With LAK on r2SCAN geometries, we obtain for rutile GeO2:Sn (P42/mnm) with Sn_Ge on 4.17% of Ge sites, 1.5×10²¹ cm⁻³ (neutral dopants on a regular lattice, r2SCAN cell of the dopant-free crystal, SOC off) (remark: the same calculation in HSE06 missed its lab check) a theoretical bandgap shift upon doping, measured between the host-like band edges of 0.105 eV.
With rev-vdW-DF2//r2SCAN+rVV10, we obtain for the etch reaction SrF2(s) + 2 pyridine(g) → SrF2(py)2(g) (py = pyridine) of bulk crystalline SrF2 [Fm-3m] (remark: only r2SCAN+rVV10 has a lab check's verdict) an overall reaction energy per removed atom of 2.47 eV.
With DD-PBE0 on HSE06 geometries, we obtain for a pair made of a zinc substitutional on gallium and a boron substitutional on gallium in wurtzite gallium nitride (charge 0, spin 1/2, about C1 symmetry, nucleus: Ga with 4 N at 1.94 to 1.96 Å, 3.5 Å from the atom with the most spin) a C_Q(⁶⁹Ga) of 3.65 MHz and an atomic spin population (Voronoi partitioning) of -0.002 electrons.
With RPBE//rev-vdW-DF2, we obtain for the reaction AlH(CH3)2* → AlH(CH3)* + CH3* on Al-terminated Al3Ti(110) precovered with 15.0 F per nm² (1.4 nm² cell) (remark: the layer has a lower arrangement that the search missed; the barrier may be too high, as the path starts above the reactants' lowest state; the saddle has no imaginary mode on a rigid slab; the surface itself rearranges; the layer rearranges into a higher form than its reference, and a lower one may exist; may include a further rebuilding of the surface; the saddle is mainly another motion than the bond's breaking) a saddle-point energy with respect to the gaseous reactant of 1.43 eV.
With HSE06 on r2SCAN+rVV10 geometries, we obtain for layered hexagonal GaN alloyed with Ca and Ge (12.5% and 12.5% of the cation sublattice, respectively), flat layers imposed (fully relaxed, single Ga36Ca6Ge6N48 SQS) (remark: not checked against measurements) a highest occupied level relative to that of the wurtzite phase, aligned at the anions of 0.04 eV and a CBM relative to wurtzite CBM (aligned at the anions) of -0.01 eV.
Calculations on oxygen vacancy with incorporated fluorine near the interface between amorphous HfO2 and the amorphous SiO2 beneath it (distance from interface 1 into the amorphous SiO2: 1.5 Å) with DFT-r2SCAN (remark: one site in one model; shallow levels aren't counted) yield a stable defect charge at E_F − E_V = 0, with E_V that of a-HfO2 of 1 e and a stable charge state with the Fermi level at the conduction band minimum of a-HfO2 of 0.00 e.
With r2SCAN molecular dynamics, we obtain for the recoil ejection of S from the surface of clean Cu(110) surface after addition of 8.4 S/nm² (PKA: outermost S with 4 S–Cu bonds to the surface, E_PKA = 6.292 eV, direction: outward normal, cell: 0.72 nm², temperature: 0 K, one trajectory) a net upward shift of the sulfur atom 96.49 fs into the trajectory of 3.50 Å and a net upward shift of the sulfur atom 133.91 fs into the trajectory of 4.05 Å.
Calculations on the gas-phase ligand exchange SiF2(CH3)(N(CH3)2) + HF → SiF3N(CH3)2 + CH4 with PBE0-D3(BJ)//ωB97X-D3(BJ) yield a 298 K reaction enthalpy of -136.1 kJ mol⁻¹.
Calculations on the band of the C-H stretch of CH3 bonded to N (the lower in wavenumber of 2 such; one mode per cell) at the reacting site after the step La-O-H* + Hf(NMe2)4 → La-O-Hf(NMe2)3* + HNMe2 (earlier: LaCp3 binds at O-H and loses Cp as CpH, then H2O replaces the grafted group's Cp with OH, releasing CpH (twice)) on (101) surface of α-cristobalite SiO2 with 4.9 Q³ silanols/nm² (simulation cell of 1.6 nm²) with DFT-PBEsol (remark: not checked against measurements; another conformer than in r2SCAN+rVV10; other bonds also changed, which the equation doesn't show; the product may have lower forms) yield an I_IR per cell (E ⊥ surface) of 1.8 km/mol.
With HSE06 ΔSCF on r2SCAN+rVV10 geometries, we obtain for an N atom (in Cl3H5HfN3Ti; bonded to 2 H, Ti and Hf) of the adsorbed product of the step Hf-N-H* + TiCl4 → Hf-N-TiCl3* + HCl (earlier: HfCl4 binds at N-H and loses Cl as HCl, then NH3 replaces the grafted group's Cl with NH2, releasing HCl (three times)) on β-Si3N4(0001) termination carrying 6.0 NH2 + 6.0 NH per nm² (surface concentration Γ = 0.67 nm⁻²) (remark: not checked against measurements; the product may have lower forms) a N 1s CLS relative to N coordinated to 3 H in an isolated NH3 molecule of -3.92 eV.
With TASK on r2SCAN geometries, we obtain for crystalline ZnTe (F-43m) containing 6.25 Cu_Zn impurities per hundred Zn sites (1.1×10²¹ cm⁻³) (periodically repeated neutral impurity, at the pure host's r2SCAN+rVV10 lattice constants, SOC not included) (remark: the same calculation in HSE06 missed its lab check) an absorption-edge blueshift of 0.227 eV.
With r2SCAN+rVV10, we obtain for a surface F atom (bonded to 2 Hf; 0.4 Å below the adsorbate-free surface's top heavy atom; one of 2 alike) beside adsorbed atomic O on fluorinated (-111) face of monoclinic-phase HfO2 carrying 18.3 fluorine atoms per square nanometer (surface concentration Γ = 0.76 nm⁻²) (remark: the surface is metastable, as it has a lower form; a bond of the surface opens) a distance from F to its nearest bonded Hf neighbour of 2.02 Å and a longest F-Hf bond distance of 2.31 Å.